Simulation summary

Task: estimate the optB86b-vdW on r2SCAN geometries result for copper diffusion via vacancies in vanadium(III) nitride (P-6m2, No. 187) (at a V lattice site with a paired V vacancy, rich limits bounded by the pure elements or by spontaneously forming vacancies, no competing compounds included) (remark: the same calculation in r2SCAN missed its lab check; a structure wasn't relaxed in its final electronic state; diffusion in real samples may be far faster).
Answer: V-rich activation energy for diffusion via equilibrium vacancies 6.71 eV and N-rich activation energy for diffusion via equilibrium vacancies 3.97 eV

Q: What does PBEsol on r2SCAN geometries give for zirconium vacancy migration in zirconium(III) nitride (Fm-3m, No. 225) (self-diffusion, chemical potentials bounded by the elemental phases or spontaneous vacancy formation, competing compounds not considered) (remark: the same calculation in r2SCAN missed its lab check; diffusion in real samples may be far faster)?
A: The Zr-rich activation energy for diffusion via equilibrium vacancies is 7.58 eV and the N-rich activation energy for diffusion via equilibrium vacancies is 4.61 eV.

Task: estimate the RPBE on r2SCAN geometries result for Si migration by the vacancy mechanism in Zr (P63/mmc) (on Zr's site, paired with a vacancy of Zr) (remark: the same calculation in r2SCAN missed its lab check on differences between solutes).
Answer: intrinsic diffusion activation energy (equilibrium vacancies) 3.06 eV and activation energy of diffusion at a fixed vacancy concentration 1.01 eV

Task: estimate the PBEsol on r2SCAN geometries result for Cu migration by the vacancy mechanism in Ru (P63/mmc) (on Ru's site, paired with a vacancy of Ru) (remark: the same calculation in r2SCAN missed its lab check on differences between solutes).
Answer: intrinsic diffusion activation energy (equilibrium vacancies) 4.96 eV and activation energy of diffusion at a fixed vacancy concentration 1.92 eV